DFT results

SrSiSO6 (P312); r2SCAN+rVV10; electron effective mass: 0.60 electron masses
CaAlPO (P63mc); SOGGA11; electron effective mass: 0.34 electron masses
Cs3Cu3As2 (R-3m); PBEsol+D3 (remark: doubtful); electron effective mass: 0.51 electron masses
BiGaTe3 (Cmc21); HSE06+D3(BJ) (remark: doubtful); electron effective mass: 0.29 electron masses
MgCdZn2Te3S (Cm); PBEsol+D3(BJ); electron effective mass: 0.13 electron masses
InGaSTe (Pmn21); DFT-PBEsol; electron effective mass: 0.24 electron masses
CaAl2O4 (Fd-3m); DFT-PBEsol; electron effective mass: 0.36 electron masses
SnZn3SSe3 (Pmm2); DFT (r2SCAN); electron effective mass: 0.28 electron masses
Cu2Al2S2TeSe (P1); WC; electron effective mass: 0.17 electron masses
PbCdSSe (P3m1); DFT-PBEsol (remark: doubtful); electron effective mass: 0.20 electron masses
CsLiZnSe2 (I-4m2); DFT-PBEsol; electron effective mass: 0.19 electron masses
PSeCl (P3m1); r2SCAN+D4; electron effective mass: 0.34 electron masses
KNaCdS2 (I-4m2); DFT (LDA); electron effective mass: 0.21 electron masses
CsRbAu2H6 (I-4m2); DFT (r2SCAN) (remark: doubtful); electron effective mass: 0.46 electron masses
HfSn2S6 (R-3); HSE06+D3(BJ); electron effective mass: 0.47 electron masses
SrPtSe6 (P-1); DFT (r2SCAN) (remark: doubtful); electron effective mass: 0.48 electron masses